Computed values

| crystal | case | theory | remark | infrared intensity (per cell, summed over both in-plane directions) [km/mol] |
|---|---|---|---|---|
| OH-terminated α-cristobalite SiO₂(101) with 4.9 single Si-OH groups per nm² | band of the Hf-N stretch of NH2 bonded to Hf and N (mixed with the skeletal bend at NH bonded to Hf and N; one mode per cell) at the reacting site after the step O-HfCl3* + N2H4 → O-HfCl2(NHNH2)* + HCl (earlier: HfCl4 binds at O-H and loses Cl as HCl), computational cell 1.6 nm² in area | DFT (PBEsol) | not checked against measurements; the product may have lower forms; less sure, as it couples to atoms that were held; rough, from few k-points | 94 |